First-principles data

amorphous SiO₂ surface bearing 4.1 OH groups per nm², reaction O-H* + HfCl4 → O-HfCl3* + HCl at a full inhibitor layer of butyltrihydroxysilane (bound by Si(nBu)(OH)3 + H* → SiC4H11O2* + H2O; 2.8 per nm²), surface cell area 1.45 nm²; HSE06-D3(BJ)//r2SCAN+rVV10 (remark: not checked against measurements; one patch of a glass that a learned potential made; the slab has a lower form); TS energy relative to separated reactants -0.41 eV; transition-state energy relative to the adsorbed state 1.19 eV; change in transition-state energy due to the inhibitor (inhibited − uninhibited, most favorable site on each) 0.32 eV; reaction energy before product desorption, relative to the separated reactants -0.55 eV; reaction energy between isolated reactants and isolated products -0.34 eV
amorphous HfO₂ surface bearing 6.7 OH groups per nm², reaction [C3H7O]* + HfCp(NMe2)3 → NMe2* + [C3H7O]Hf(C5H5)(NMe2)2 (HfCp(NMe2)3 = (cyclopentadienyl)tris(dimethylamido)hafnium) at a full inhibitor layer of isopropanol (bound by iPrOH + OH* → C3H7O* + H2O; 5.0 per nm²), surface cell area 1.19 nm²; HSE06-D3(BJ)//r2SCAN+rVV10 (remark: not checked against measurements; from a constrained structure, not a true saddle; one patch of a glass that a learned potential made); TS energy relative to separated reactants 4.29 eV; transition-state energy relative to the adsorbed state 5.10 eV
*CH₂CHC(O)CHCHCCH → *CHCHC(O)CHCHCCH + *H over Mo(110); harmonic transition-state theory on rev-vdW-DF2 (remark: this method missed its lab check on barriers); log10 k_f(200 °C) in s⁻¹ 7.9; log10 k_f(300 °C) in s⁻¹ 8.7; log10 k_f(400 °C) in s⁻¹ 9.3; common logarithm of the rate constant of the back reaction in s⁻¹ per site, at 300 °C and unit coverages 2.6; log₁₀ of the surface reaction probability per collision from the gas phase at 300 °C 0.0
Rh(111) slab, initially bare, with H surface coverage of 8.0 atoms per square nanometre, reaction 1/2 H2(g) → H(surface), 0.75 nm² supercell; r2SCAN+rVV10 (remark: this method missed its lab check; its electronic state is in doubt; r2SCAN+rVV10's magnetism here may be an artefact); average reaction energy from zero to this coverage -0.62 eV; average reaction energy from 5.4 per nm² to this coverage -0.60 eV